Within r2SCAN+rVV10, a surface Si atom (bonded to 3 Co and 2 Si, and to Cl and Ta of the adsorbate; level with the adsorbate-free surface's top heavy atom) beside reacted TaCl5 (split into Cl3Ta (on Co and Si), Cl (on Si) and Cl (on Co and Si)) on CoSi2(111) (bare, Si-Co-Si termination) (coverage 0.91 per nm²) (remark: other products may be lower) is found to have a shortest Si–Co bond length of 2.19 Å, a longest Si–Co bond length of 2.34 Å, a lower end of the Si–Si bond-length range of 2.51 Å, a maximum bond distance r_max(Si–Si) of 2.54 Å, a surface–adsorbate Si–Cl bond length of 2.19 Å and a surface–adsorbate Si–Ta bond length of 2.63 Å.